First-principles data

formula, symmetry, theory, result
intermetallic Pd6AuZn, P4/mmm, r2SCAN, worst-axis ρ0λ 7.87 ×10⁻¹⁶ Ω m²
Sc3Np(BO3)4, C2, HSE06, theoretical Eg (direct) 3.94 eV
LiIO4 (lithium metaperiodate), P21/c, r2SCAN, valence-band hole effective mass at an angle of 9° to c 4.0 m_e; hole effective mass along the b axis 6.7 m_e; hole effective mass mh* at 9° from the (100) normal 17 m_e
bismuth uranium telluride (BiUTe), P4/nmm, r2SCAN+rVV10, formation energy -0.81 eV atom⁻¹
sodium magnesium hafnium telluride (Na2MgHfTe4), P2/m, r2SCAN+rVV10, energy offset between the first and second valence bands 0.00 eV
potassium silver magnesium chloride (KAgMg2Cl6), C2/c, r2SCAN+rVV10, average Bader volume of K 20.5 Å3; average Bader volume of Ag 24.6 Å3; average Bader volume of Mg 6.1 Å3; average Bader volume of Cl 36.1 Å3
intermetallic ZrTiMn, Imma, r2SCAN, mean Bader charge on zirconium atoms 0.92 e; mean Bader charge on titanium atoms 0.34 e; mean Bader charge on manganese atoms -1.25 e
Sc2Mg, P-3m1, r2SCAN, saturation magnetization 0.21 T; spin polarization P at the Fermi energy -31 %
barium magnesium antimonide (BaMg2Sb2), I4/mmm, r2SCAN+rVV10, incompressibility 38 GPa
intermetallic ScRuRhAl, Pmmm, r2SCAN, mean Bader charge on scandium atoms 1.53 e; mean Bader charge on ruthenium atoms -1.62 e; mean Bader charge on rhodium atoms -1.60 e; mean Bader charge on aluminum atoms 1.69 e
barium palladium scandium telluride (BaPdScTe3), P21/m, r2SCAN+rVV10, mean Bader charge on barium atoms 1.38 e; mean Bader charge on palladium atoms -0.25 e; mean Bader charge on scandium atoms 1.69 e; mean Bader charge on tellurium atoms -0.94 e
intermetallic MgPd6Ga5, Cmmm, r2SCAN, "free-carrier plasma frequency 6.77 eV; root mean square (RMS) electron velocity on the Fermi surface 8.93 ×10⁵ m/s; resistivity–mean free path product (ρλ) 9.84 ×10⁻¹⁶ Ω m²; ωp,min 6.59 eV; ωp,max 7.10 eV; figure of merit ρλ along the optimal transport axis 9.03 ×10⁻¹⁶ Ω m²"
strontium calcium arsenide (SrCaAs2), P-62m, HSE06, theoretical E_gap 0.67 eV
Ag2CdGeS4, Pmn21, r2SCAN, silver electric field gradient (Vzz) 4.38 ×10²¹ V/m²; Ag-site field-gradient asymmetry parameter 0.77; cadmium electric field gradient (Vzz) 2.72 ×10²¹ V/m²; Cd-site field-gradient asymmetry parameter 0.39; germanium electric field gradient (Vzz) 0.66 ×10²¹ V/m²; Ge-site field-gradient asymmetry parameter 0.51
BaLaZn4, Imm2, r2SCAN, mean Bader charge on barium atoms 1.09 e; mean Bader charge on lanthanum atoms 1.34 e; mean Bader charge on zinc atoms -0.61 e
cerium neodymium bromide (CeNdBr5), P21/m, r2SCAN+rVV10, formation energy -2.12 eV atom⁻¹
intermetallic Y5RuAg4, P4/mmm, r2SCAN, formation energy -0.34 eV atom⁻¹
C12H15NO4, P-1, r2SCAN+rVV10, density-of-states mass of conduction electrons 11 m_e; effective density of states in the conduction band at room temperature 9.5e+20 per cm³; ΔE to next CB 0.20 eV; effective mass of holes 14 m_e; hole density-of-states effective mass 8.5 m_e; valence-band effective DOS at room temperature 6.2e+20 per cm³
intermetallic ScHf2, C2/c, r2SCAN, worst-axis ρ0λ 20.2 ×10⁻¹⁶ Ω m²
TaMnZn, R-3m, r2SCAN, magnetization M 0.00 μB per atom
ZrCo5B2, Immm, r2SCAN, unsigned quadrupole coupling constant (QCC) of B 0.444 MHz; highest pure quadrupole resonance frequency of boron 0.222 MHz
Y2Cu2Si3, Cmcm, r2SCAN, L* 76; CIELAB a* -1; b* coordinate in CIELAB colour space 0.00; CIELAB chroma 1
hafnium nickel silicide (HfNi6Si4), P-6m2, r2SCAN, DOS at the Fermi level (SOC included) 0.66 per eV per atom; cohesive energy including spin-orbit coupling 5.37 eV atom⁻¹
intermetallic Y6GaAl2, Immm, r2SCAN, mean Bader charge on yttrium atoms 1.08 e; mean Bader charge on gallium atoms -2.42 e; mean Bader charge on aluminum atoms -2.04 e